r2SCAN run on β-plumbic oxide, (100) facet, thickness t = 10.0 Å finished: average nearest-neighbor distance ⟨d_NN⟩ = 2.145 Å, film thickness measured between the outermost atomic centers = 9.647 Å, shortest interatomic contact = 2.126 Å
r2SCAN run on ZnCu2O4 in R3m, Vac_Cu^{0} (6-fold site), 28 atoms/cell finished: D(E) averaged from about 0.4 eV below to about 0.4 eV above E_F = 0.706 states/eV per atom
r2SCAN run on Ga2Ni4YLa in P-6m2, La_Ni^{0} (next to 3 Ga, 1 La, 3 Ni and 3 Y), 32-atom supercell, elemental reference states finished: formation enthalpy = 2.26 eV
LDA run on La5SiTe4 in I4/m, (110) surface, 14.2 Å film (remark: doubtful: it includes the strain energy of another functional's geometry) finished: E_surf = 0.70 J m-2